{"formula": "tetragonal NaLiTe", "sg": "P4/nmm", "case": "type: half-Heusler", "xc": "the RPA on a second structure type (on r2SCAN's orbitals)", "ΔE_RPA (half-Heusler) [meV per atom]": 70, "unsigned energy difference vs. the MgAgAs-type half-Heusler structure (RPA) [meV per atom]": 70}